DFT results

| compound | symmetry | method | remark | mean electron effective mass [electron masses] |
|---|---|---|---|---|
| AgRb2CsF4 | #44 | DFT (PBEsol) | - | 0.63 |
| Ba2SrSO6 | Fm-3m | r2SCAN meta-GGA | - | 0.51 |
| CsNa4Cl5 | Immm | r2SCAN meta-GGA | - | 0.43 |
| CdMgSeS | #9 | DFT-LDA | - | 0.15 |
| Cd4HgSe2Te3 | #160 | r2SCAN meta-GGA | - | 0.06 |
| Al2AgLiTe3Se | #8 | DFT (PBEsol) | doubtful | 0.17 |
| LuSeCl | #216 | rSCAN | - | 0.49 |
| PbCaK2Br6 | #146 | DFT (PBEsol) | - | 0.76 |
| InAuHf | #216 | MS0 | - | 0.37 |
| Pb4Rb3CsBr12 | #6 | r²SCAN-L | - | 0.68 |
| ZnAuAgSiTe4 | #82 | HSE06 hybrid DFT | - | 0.08 |
| Mg2Pb2S3Se | #25 | DFT (PBEsol) | - | 0.46 |
| CsGeF3 | #161 | DFT (PBEsol) | doubtful | 0.82 |
| AlAsSnSe | P3m1 | rSCAN | - | 0.15 |
| digallium pentatelluride | #36 | HSE06+D3(BJ) | doubtful | 0.27 |
| AlTlZnSe2STe | #1 | r2SCAN meta-GGA | doubtful | 0.19 |
| ordered PbS0.4Se0.6 | #139 | AM05 | doubtful: the gap is so narrow that the bands may be inverted | 0.12 |
| SnCd2SiP4 | #82 | r2SCAN meta-GGA | - | 0.14 |
| ZrHf2Pb3O9 | #156 | r2SCAN meta-GGA | - | 0.36 |
| Al3PAs2 | #156 | r2SCAN meta-GGA | - | 0.38 |
| Cd4MgSe2Te3 | #160 | DFT-LDA | doubtful: the gap is so narrow that the bands may be inverted | 0.06 |
| Zn4CdS4Se | #160 | optB88-vdW+U | - | 0.15 |
| HgCaSrF6 | #44 | r²SCAN+D3(BJ)-ATM | - | 0.71 |
| Ca5TeSe4 | Immm | DFT (PBEsol) | doubtful | 0.37 |